{"formula": "HfMo2O8", "sg": "P-3m1", "case": "holes", "xc": "HSE06 + SOC", "thermopower at 300 K for a doping level of 1e+18 cm⁻³ [μV K⁻¹]": 771, "thermopower at 300 K for a doping level of 1e+19 cm⁻³ [μV K⁻¹]": 573, "thermopower at 300 K for a doping level of 1e+20 cm⁻³ [μV K⁻¹]": 375, "thermopower at 300 K for a doping level of 1e+21 cm⁻³ [μV K⁻¹]": 184}